r²SCAN predicts that a Ga atom (bonded to 5 O; 3.48 Å from the defect) at an O vacancy with one H 2.1 Å away (charge -1; as H on metal; the missing O was bonded to 3 Ga; the metals nearest to the vacant site are Ga at 1.5 Å, Ga at 1.7 Å, Ga at 2.5 Å, Ga at 3.5 Å and Zn at 3.5 Å) in amorphous ternary oxide containing gallium and zinc in a mole ratio of 5 to 1 (remark: not checked against measurements; a learned potential made the glass; metals trap two of the electrons; without the cell's charged background, about 0.2 eV higher per unit of positive charge; with the core hole its sign may differ) has an initial-state Ga 1s core-level shift (CLS) from the mean Ga binding energy in the defect-free film of -0.35 eV and an initial-state contribution to the Ga 1s binding energy shift, referenced to the same atom with no defect present of -0.18 eV.